First-principles data

Within r2SCAN, Sc6IrO12 (R-3) is found to have a crystallographic density D_x of 5.06 g/cm³, a formation energy with respect to competing phases of 4 meV per atom and a cohesive energy of 6.63 eV/atom.

Within r2SCAN+U, orthorhombic NiRaO₂ (Cmcm, No. 63) is found to have a crystallographic density D_x of 7.87 g/cm³ and a formation energy with respect to competing phases of -1 meV per atom.

Hf3MoZn2 (Cmmm) was studied in r2SCAN, where its crystallographic density D_x equals 11.69 g/cm³, its formation energy with respect to competing phases equals 5 meV per atom, its cohesive energy equals 4.83 eV/atom and its Fermi-level density of states equals 0.76 per eV per atom.

Within r2SCAN, vasilite (Pd₁₆S₇) is found to have a crystallographic density D_x of 8.82 g/cm³, a formation energy with respect to competing phases of -3 meV per atom, a cohesive energy of 4.07 eV/atom and a Fermi-level density of states of 0.68 per eV per atom.

tetragonal Mn₉Zn₃O₁₆ (P4̄m2, No. 115) was studied in r2SCAN, where its crystallographic density D_x equals 5.18 g/cm³, its formation energy with respect to competing phases equals 1 meV per atom and its cohesive energy equals 4.83 eV/atom.

PrAsSe (P4/nmm) was studied in r2SCAN+rVV10, where its crystallographic density D_x equals 6.70 g/cm³, its formation energy with respect to competing phases equals 31 meV per atom and its Fermi-level density of states equals 0.15 per eV per atom.

Within r2SCAN, orthorhombic Zn₃Au₃Ag₂ (Immm, No. 71) is found to have a crystallographic density D_x of 12.98 g/cm³, a formation energy with respect to competing phases of 29 meV per atom, a cohesive energy of 2.71 eV/atom and a Fermi-level density of states of 0.27 per eV per atom.

trigonal BiK₃As₆Se₁₂ (P3̄, No. 147) was studied in r2SCAN+rVV10, where its crystallographic density D_x equals 4.56 g/cm³, its formation energy with respect to competing phases equals -14 meV per atom and its cohesive energy equals 3.05 eV/atom.

monoclinic WCu₂O₅ (C2/m, No. 12) was studied in r2SCAN, where its crystallographic density D_x equals 6.04 g/cm³, its formation energy with respect to competing phases equals 69 meV per atom and its cohesive energy equals 5.22 eV/atom.

Within r2SCAN+rVV10, orthorhombic HgPm₄S₂ (Cmcm, No. 63) is found to have a crystallographic density D_x of 7.49 g/cm³, a formation energy with respect to competing phases of 8 meV per atom and a Fermi-level density of states of 0.60 per eV per atom.

Within r2SCAN, orthorhombic HgMgCa (Pnma, No. 62) is found to have a crystallographic density D_x of 5.69 g/cm³, a formation energy with respect to competing phases of -29 meV per atom, a cohesive energy of 1.87 eV/atom and a Fermi-level density of states of 0.59 per eV per atom.

Within r2SCAN, cubic Ru₃La₄ (I4̄3d, No. 220) is found to have a crystallographic density D_x of 8.19 g/cm³, a formation energy with respect to competing phases of 153 meV per atom, a cohesive energy of 5.07 eV/atom and a Fermi-level density of states of 0.23 per eV per atom.

monoclinic AlSr₂NaP₃ (C2/m, No. 12) was studied in r2SCAN+rVV10, where its crystallographic density D_x equals 3.18 g/cm³, its formation energy with respect to competing phases equals -12 meV per atom and its cohesive energy equals 3.85 eV/atom.

Within r2SCAN+rVV10, monoclinic Ir₂Ca₂Si (C2/c, No. 15) is found to have a crystallographic density D_x of 8.20 g/cm³, a formation energy with respect to competing phases of -62 meV per atom, a cohesive energy of 5.66 eV/atom and a Fermi-level density of states of 0.23 per eV per atom.

monoclinic SnLaF₇ (P2₁/c, No. 14) was studied in r2SCAN, where its crystallographic density D_x equals 4.39 g/cm³, its formation energy with respect to competing phases equals -57 meV per atom and its cohesive energy equals 5.00 eV/atom.

Within LDA, rhombohedral TiLiS₂ (R3m, No. 160) is found to have a crystallographic density D_x of 3.25 g/cm³, a formation energy with respect to competing phases of 56 meV per atom and a Fermi-level density of states of 0.50 per eV per atom.

orthorhombic Sc₅Si₂Sb₂ (Cmce, No. 64) was studied in r2SCAN, where its crystallographic density D_x equals 4.50 g/cm³, its formation energy with respect to competing phases equals -27 meV per atom, its cohesive energy equals 4.82 eV/atom and its Fermi-level density of states equals 0.72 per eV per atom.

Within r2SCAN, orthorhombic SnHfO₄ (Cmmm, No. 65) is found to have a crystallographic density D_x of 8.14 g/cm³ and a formation energy with respect to competing phases of 26 meV per atom.

rhombohedral In₂Zn₃F₈ (R3̄m, No. 166) was studied in r2SCAN, where its crystallographic density D_x equals 4.15 g/cm³, its formation energy with respect to competing phases equals 47 meV per atom and its cohesive energy equals 3.57 eV/atom.

orthorhombic ZrZnCs₂Se₄ (Fddd, No. 70) was studied in r2SCAN+rVV10, where its crystallographic density D_x equals 4.37 g/cm³, its formation energy with respect to competing phases equals 37 meV per atom and its cohesive energy equals 3.90 eV/atom.

pseudocubic Si₃P₄ (P4̄3m, No. 215) was studied in r2SCAN, where its crystallographic density D_x equals 2.63 g/cm³, its formation energy with respect to competing phases equals 31 meV per atom and its cohesive energy equals 4.08 eV/atom.

Within r2SCAN, L12 Pt3Pb (Pm-3m) is found to have a crystallographic density D_x of 19.16 g/cm³, a formation energy with respect to competing phases of 41 meV per atom, a cohesive energy of 5.06 eV/atom and a Fermi-level density of states of 0.29 per eV per atom.

orthorhombic Sn₅La₂ (Cmmm, No. 65) was studied in r2SCAN+rVV10, where its crystallographic density D_x equals 7.38 g/cm³, its formation energy with respect to competing phases equals -7 meV per atom, its cohesive energy equals 4.37 eV/atom and its Fermi-level density of states equals 0.37 per eV per atom.

cubic AlFe (Pm3̄m, No. 221) (treated as non-magnetic) was studied in r2SCAN, where its crystallographic density D_x equals 5.99 g/cm³, its cohesive energy equals 4.20 eV/atom and its Fermi-level density of states equals 1.362 per eV per atom. In experiments on AlFe (Pm-3m), the density is 5.6 g/cm³.

descloizite (PbZnVO₅H) was studied in r2SCAN+U, where its crystallographic density D_x equals 6.21 g/cm³ and its formation energy with respect to competing phases equals -34 meV per atom. In the lab, it shows a density of 6.2 g/cm³ (descloizite, from specific gravity).

trigonal SnInO₃ (P3̄1m, No. 162) was studied in r2SCAN, where its crystallographic density D_x equals 5.47 g/cm³, its formation energy with respect to competing phases equals 77 meV per atom and its cohesive energy equals 4.53 eV/atom.

Within r2SCAN, orthorhombic PtSmGe₂ (Immm, No. 71) is found to have a crystallographic density D_x of 10.30 g/cm³, a formation energy with respect to competing phases of -25 meV per atom and a Fermi-level density of states of 0.28 per eV per atom.

c-BAs was studied in r2SCAN, where its crystallographic density D_x equals 5.20 g/cm³, its formation energy with respect to competing phases equals 19 meV per atom and its cohesive energy equals 4.63 eV/atom. In the lab, it shows a density of 5.22 g/cm³.

monoclinic GaPrTe₂ (P2₁/m, No. 11) was studied in r2SCAN, where its crystallographic density D_x equals 6.62 g/cm³ and its formation energy with respect to competing phases equals 40 meV per atom.

cubic ZnSe was studied in r2SCAN+rVV10, where its crystallographic density D_x equals 5.34 g/cm³, its formation energy with respect to competing phases equals -494 meV per atom and its cohesive energy equals 3.02 eV/atom. As measured, ZnSe (F-43m) has a density of 5.3 g/cm³ (zincblende, 300 K) and a cohesive energy of 2.7 eV per atom (zincblende).

Within r2SCAN, monoclinic CuGdS₂ (P2₁/c, No. 14) is found to have a crystallographic density D_x of 6.24 g/cm³, a formation energy with respect to competing phases of -24 meV per atom and a cohesive energy of 5.05 eV/atom.

Within r2SCAN, monoclinic GaLiCl₄ (P2₁/c, No. 14) is found to have a crystallographic density D_x of 2.45 g/cm³, a formation energy with respect to competing phases of -43 meV per atom and a cohesive energy of 3.21 eV/atom.